Computed values

La2CuInSe4 (Cmcm) by r2SCAN+rVV10 -> density of states effective mass for electrons 1.8 m_0, 300 K effective density of conduction-band states N_C 6.2e+19 cm^-3, splitting between the lowest and second-lowest conduction bands 0.00 eV, effective hole mass 1.0 m_0, hole density-of-states effective mass 1.0 m_0, N_v at room temperature 2.7e+19 cm^-3
La6RuTe5 (C2/m) by r2SCAN+rVV10 -> G 28.8 GPa, elastic modulus (E) 72.4 GPa, Poisson ratio 0.26, mass per unit volume 6.52 g/cm³, bulk modulus under hydrostatic loading 49.9 GPa, A_U 1.1
SrYAuTe3 (Pnma) by r2SCAN+rVV10 -> ΔH_f -1.39 eV per atom
SrAc2PtO6 (P21/c) by r2SCAN -> volume per atom 15.3 Å^3/atom
Zr2TiAgC (P4/mmm) by r2SCAN -> ΔH_f -0.41 eV per atom
V6PdAl (Pm-3) by r2SCAN -> largest sphere-integrated spin magnetisation 0.74 μB
ScGe (Cmcm) by r2SCAN -> Re(ε) at 633 nm 5.6, optical dielectric constant (imaginary part, 633 nm) 14
K2ReH9 (P-62m) by HSE06 -> computed smallest valence-to-conduction band separation at the same k-point 6.52 eV, computed SOC-corrected band gap 6.33 eV, computed minimum direct band gap with spin-orbit coupling 6.41 eV
Rb3Ag2Cl5 (Immm) by r2SCAN+rVV10 -> density of states effective mass for electrons 0.48 m_0, 300 K effective density of conduction-band states N_C 8.4e+18 cm^-3, splitting between the lowest and second-lowest conduction bands 1.17 eV, effective hole mass 1.5 m_0, hole density-of-states effective mass 4.2 m_0, N_v at room temperature 2.2e+20 cm^-3
BaPdO2 (Cmcm) by r2SCAN -> B_0 78 GPa
CaCu2Ga (R-3m) by r2SCAN -> abs(C_Q) for Cu 33.4 MHz, highest pure quadrupole resonance frequency of copper 16.7 MHz, EFG V_zz (Ga) 10.1 ×10²¹ V/m², electric field gradient asymmetry η at the gallium nucleus 0.00, abs(C_Q) for Ga 41.6 MHz, highest pure quadrupole resonance frequency of gallium 20.8 MHz
TlBiCdCl6 (P-31c) by r2SCAN+rVV10 shifted to the HSE06 gap -> direct optical absorption onset E_onset at 1 μm⁻¹ 4.37 eV, computed onset–gap separation (E_onset − E_gap) 0.05 eV, direct optical absorption onset E_onset at 10 μm⁻¹ 4.62 eV, optical absorption coefficient for vertical transitions at a wavelength of 589 nm 0.00 per μm, photovoltaic efficiency limit of a 0.5 μm film from direct optical transitions 0.0 %
CrAmTeO6 (P-31c) by r2SCAN+U -> EFG V_zz (Cr) 0.84 ×10²¹ V/m², electric field gradient asymmetry η at the chromium nucleus 0.20, abs(C_Q) for Cr 3.03 MHz, highest pure quadrupole resonance frequency of chromium 1.52 MHz, EFG V_zz (Te) 3.23 ×10²¹ V/m², electric field gradient asymmetry η at the tellurium nucleus 0.60
K2ScCrSe4 (P2/m) by r2SCAN+rVV10 -> ΔH_f -1.49 eV per atom
U4TiO4Se4 (C2/m) by r2SCAN -> distance between the nearest titanium and oxygen atoms 1.97 Å, distance between the nearest uranium and oxygen atoms 2.28 Å, distance between the nearest titanium and selenium atoms 2.70 Å, distance between the nearest uranium and selenium atoms 3.04 Å
Sr2PtZn4Ga3 (P-4m2) by r2SCAN -> interband ε_2 at 0.5 eV 68, interband ε_2 at 0.75 eV 54, interband ε_2 at 1 eV 30, interband ε_2 at 1.25 eV 30, interband ε_2 at 1.5 eV 22, interband ε_2 at 2 eV 18
Y2RuGa (P4/mmm) by r2SCAN -> CIELAB lightness L* 77, a* (CIELAB colour) 0.00, CIELAB yellow-blue coordinate b* 4, C* 4
MgCd3Te4 (P-43m) by r2SCAN+rVV10 -> distance between the nearest magnesium and tellurium atoms 2.78 Å, distance between the nearest cadmium and tellurium atoms 2.82 Å
LiBiNiF6 (P42nm) by r2SCAN+U shifted to the HSE06 gap -> refractive index extrapolated to infinite wavelength 1.63, high-frequency relative permittivity 2.65, refractive index n (λ = 589 nm) 1.65, static electronic birefringence 0.038, Δn(589 nm) 0.038, V_d 43
Pd2Pt3Cu4 (C2/m) by r2SCAN -> reflectance at 450 nm 60 %, reflectance at 550 nm 65 %, reflectance at 633 nm 68 %, reflectance at 650 nm 68 %
U(PO4)F2 (Pmmn) by r2SCAN+rVV10 -> number of electrons in occupied 6d states per U atom 1.4, normalized first moment of the occupied U 6d projected density of states about the VBM -5.10 eV, number of electrons in occupied 5f states per U atom 2.5, normalized first moment of the occupied U 5f projected density of states about the VBM -2.27 eV, number of electrons in occupied 3p states per P atom 1.0, normalized first moment of the occupied P 3p projected density of states about the VBM -6.26 eV
Y3Ir2Zn (P4/mmm) by r2SCAN -> reflectance trough wavelength 440 nm, reflectance at the dip 36 %
Hf2S3 (R-3) by r2SCAN -> interband ε_2 at 3 eV 2.6, interband ε_2 at 5 eV 5.7
RbZn4P3 (P4/mmm) by r2SCAN -> number of electrons in occupied 4p states per Rb atom 6.0, normalized first moment of the occupied Rb 4p projected density of states about the VBM -11.76 eV, number of electrons in occupied 3d states per Zn atom 10, normalized first moment of the occupied Zn 3d projected density of states about the VBM -7.42 eV, number of electrons in occupied 3p states per P atom 4.7, normalized first moment of the occupied P 3p projected density of states about the VBM -2.83 eV
IrPSe (Pca2_1) by r2SCAN -> electron band mass 0.65 m_0
K3SmU2S6 (C2/m) by r2SCAN+rVV10 (remark: 4f levels left out) -> net magnetisation without the 4f contribution 6 μB per formula unit, non-4f contribution to the magnetisation 0.22 T, Fermi-level spin polarization in percent (4f moments excluded) 100
CsFePuCl6 (C2) by r2SCAN+U -> magnetisation μ_0M 0.037 T
TlSn2VCl8 (P-1) by r2SCAN+U+rVV10 -> electron band mass 6.80 m_0
Li2Cr(PO4)2 (Cc) by r2SCAN+U -> volume per atom 12.0 Å^3/atom
Ba2Ga3Ge5 (P-4m2) by r2SCAN -> ⟨V_Bader⟩(Ba) 26.1 Å3, ⟨V_Bader⟩(Ga) 21.3 Å3, ⟨V_Bader⟩(Ge) 23.1 Å3
CsCdRhBr6 (P312) by r2SCAN+rVV10 -> number of electrons in occupied 5p states per Cs atom 6.0, normalized first moment of the occupied Cs 5p projected density of states about the VBM -7.29 eV, number of electrons in occupied 4d states per Cd atom 10, normalized first moment of the occupied Cd 4d projected density of states about the VBM -7.35 eV, number of electrons in occupied 4d states per Rh atom 7.8, normalized first moment of the occupied Rh 4d projected density of states about the VBM -1.84 eV
Ag2GeBr4 (Fdd2) by r2SCAN+rVV10 shifted to the HSE06 gap -> direct optical absorption onset E_onset at 1 μm⁻¹ 3.40 eV, computed onset–gap separation (E_onset − E_gap) 0.44 eV, direct optical absorption onset E_onset at 10 μm⁻¹ 3.70 eV, optical absorption coefficient for vertical transitions at a wavelength of 589 nm 0.00 per μm, photovoltaic efficiency limit of a 0.5 μm film from direct optical transitions 1.8 %